DFT results

Calculations on the gas-phase oxidative addition Ru(acac)2(CO) + SiH2Cl2 → RuH(SiHCl2)(acac)2(CO) (acac: acetylacetonate) with ωB97M-V//ωB97X-D3(BJ) (remark: this method missed its lab check on transition metals' reaction enthalpies; the bond is only partly broken in the product) yield a ΔHr(T = 298 K) of -88.9 kJ mol⁻¹, a ΔG_rxn (100 °C, 1 bar) of -22.5 kJ mol⁻¹, a ΔG_rxn (200 °C, 1 bar) of -3.7 kJ mol⁻¹, a ΔG_rxn (300 °C, 1 bar) of 15.0 kJ mol⁻¹ and a ΔG_rxn (400 °C, 1 bar) of 33.8 kJ mol⁻¹.

With PBE0-D3(BJ)//ωB97X-D3(BJ), we obtain for the gas-phase ligand exchange MoO2(acac)2 + SiH3N(CH3)2 → MoO2(N(CH3)2)(acac) + SiH3OC(CH3)(CHC(CH3)(O)) (acac: acetylacetonate) (remark: not checked against measurements) a ΔHr(T = 298 K) of 46.4 kJ mol⁻¹.

Calculations on the gas-phase ligand exchange Al(CH3CH(CH3)O)(CH3)2 + In(CH3)3 → Al(CH3)3 + In(CH3CH(CH3)O)(CH3)2 with PBE0-D3(BJ)//ωB97X-D3(BJ) (remark: not checked against measurements) yield a ΔHr(T = 298 K) of 72.6 kJ mol⁻¹.

Calculations on the gas-phase reaction Hf(CH3O)(MeCp)2(CH3) + cyclo[CH2SiH2CH2SiH2] → Hf(CH2SiH2CH2SiH2OCH3)(MeCp)2(CH3) (second reactant: a molecular model of a carbosilane ring of two Si; surface modeled: a low-k organosilicate) with r2SCAN-D4//ωB97X-D3(BJ) (remark: not checked against measurements) yield a ΔHr(T = 298 K) of -38.6 kJ mol⁻¹.

Calculations on the gas-phase protolysis Hf(N(CH3)2)3Cp + CH3OH → Hf(N(CH3)2)3(CH3O) + CpH with r2SCAN-D4//ωB97X-D3(BJ) (remark: the same calculation in ωB97M-V missed its lab check on transition metals' reaction enthalpies) yield a ΔHr(T = 298 K) of 4.3 kJ mol⁻¹.

Calculations on the gas-phase reaction Hf(N(CH3)2)4 + C6H5OH → Hf(OC6H5)(N(CH3)2)3 + HN(CH3)2 (second reactant: a molecular model of a phenolic hydroxyl; surface modeled: an oxidised carbon mask, or a resist) with PW6B95-D3(BJ)//ωB97X-D3(BJ) (remark: not checked against measurements) yield a ΔHr(T = 298 K) of -80.8 kJ mol⁻¹.

Calculations on the gas-phase ligand exchange AlHF2 + AlH3 → AlH2F + AlH2F with PW6B95-D3(BJ)//ωB97X-D3(BJ) (remark: not checked against measurements) yield a ΔHr(T = 298 K) of -3.6 kJ mol⁻¹.

With PBE0-D3(BJ)//ωB97X-D3(BJ), we obtain for the gas-phase ligand exchange Rh(EtCp)(CO)2 + AlH3 → RhH(CO)2 + AlH2(EtCp) (remark: not checked against measurements) a ΔHr(T = 298 K) of 85.2 kJ mol⁻¹.

Calculations on the vapor-phase conversion of GeH₃Cl and BH₃ into GeH₄ and BH₂Cl by exchange of ligands with r2SCAN-D4//ωB97X-D3(BJ) (remark: not checked against measurements) yield a ΔHr(T = 298 K) of -38.0 kJ mol⁻¹.

Calculations on the gas-phase ligand exchange NbH3Cp2 + Zn(C2H5)2 → NbH2(C2H5)Cp2 + ZnH(C2H5) with ωB97M-V//ωB97X-D3(BJ) (remark: not checked against measurements) yield a ΔHr(T = 298 K) of 45.5 kJ mol⁻¹, a ΔG_rxn (100 °C, 1 bar) of 52.2 kJ mol⁻¹, a ΔG_rxn (200 °C, 1 bar) of 53.2 kJ mol⁻¹, a ΔG_rxn (300 °C, 1 bar) of 54.0 kJ mol⁻¹ and a ΔG_rxn (400 °C, 1 bar) of 54.7 kJ mol⁻¹.

With PW6B95-D3(BJ)//ωB97X-D3(BJ), we obtain for the gas-phase reaction MoOF4 + Si(OOH)(OSiH3)3 → Mo(OOSi(OSiH3)3)(OH)F4 (second reactant: a molecular model of a hydroperoxide; surface modeled: silica) (remark: not checked against measurements; the new group bends back onto the metal, which a surface may not allow) a ΔHr(T = 298 K) of 3.4 kJ mol⁻¹.

Calculations on the vapor-phase conversion of IrH₂F₄ and SiH₄ into IrH₃F₃ and SiH₃F by exchange of ligands with PBE0-D3(BJ)//ωB97X-D3(BJ) (remark: not checked against measurements; a species has a lower, rearranged form; strong spin-orbit coupling is left out; a species is a high-lying quartet, not what would really form) yield a ΔHr(T = 298 K) of -56.8 kJ mol⁻¹.